First-principles data

r2SCAN+rVV10 predicts that 0.25 ML O(hcp)-(2×2)/Ru(0001) + 15.9 Cl(ads) per nm² (simulation cell with a 1.01 nm² cross-section parallel to the surface) (remark: a rebuilt layer, which a real surface needn't reach; from a provisional projection) has a mean ICOHP for Cl-Ru pairs where the added Cl binds to 1 Ru of -3.89 eV and a mean ICOBI per Cl–Ru bond, added Cl with 1 Ru neighbors of 0.73.